Computed values

formula; symmetry; system; theory; magnetic moment of Ga (in the lowest state) [μB]; relaxation volume (in the lowest state) [Å³]; shortest Ga-Si distance (in the lowest state) [Å]; shortest Ga-Ti distance (in the lowest state) [Å]
hexagonal Ti5Si3 (pentatitanium trisilicide); P6_3/mcm; gallium diffusion by exchange with a vacancy, replacing titanium, with a titanium-site vacancy as its partner; DFT-r2SCAN; 0; -6.3; 2.57; 3.00